| Crystal | Symmetry | Method | States at the Fermi level [per eV per atom] |
|---|---|---|---|
| ordered TiTe0.5Se0.5 | #14 | r2SCAN meta-GGA | 0.56 |
| InMg2 | #2 | r2SCAN meta-GGA | 0.38 |
| Ca2LaSc | P4mm | r2SCAN meta-GGA | 0.87 |
| GaCuTiSc | #216 | r2SCAN meta-GGA | 0.30 |
| PrPdSb | P63/mmc | r2SCAN meta-GGA | 0.33 |
| CoZrC | #189 | r2SCAN meta-GGA | 0.25 |
| Ca2AgGa6Sn | P-4m2 | r2SCAN meta-GGA | 0.21 |
| Mn5Cr4 | #139 | r2SCAN meta-GGA | 0.68 |